Calculated properties

Compound & Space group & System & Theory & Calculated smallest direct gap [eV] \\
\hline
(11-20)-oriented Zn$_{2}$HgS$_{2}$Se surface & P3m1, #156 & t$_{film}$ = 4.0 Å & hybrid DFT (HSE06) & 2.967 \\
(010)-oriented AlGa$_{5}$P$_{4}$As$_{2}$ surface & Cm, #8 & t$_{film}$ = 11.7 Å & hybrid DFT (HSE06) & 2.254 \\
(010)-oriented AlIn$_{2}$NP$_{2}$ surface & Imm2, #44 & t$_{film}$ = 7.9 Å & hybrid DFT (HSE06) & 0.852 \\
RuAs3 & P-1 & - & hybrid DFT (HSE06) & 1.581 \\